{"formula": "TaZrC2", "sg": "P-4m2", "xc": "DFT-PBEsol", "mass per unit volume [g/cc]": 8.291, "mean distance to the closest neighbouring atom [angstrom]": 2.102, "unit-cell parameter a [angstrom]": 3.462, "lattice constant c [angstrom]": 4.950, "avg. NN distance at the Zr site (4 neighbors) [angstrom]": 2.184}
{"formula": "Cu2AlPt", "sg": "I-4m2", "xc": "DFT-PBEsol", "mass per unit volume [g/cc]": 11.27, "mean distance to the closest neighbouring atom [angstrom]": 2.623, "unit-cell parameter a [angstrom]": 3.737, "lattice constant c [angstrom]": 7.366, "avg. NN distance at the Al site (12 neighbors) [angstrom]": 2.630}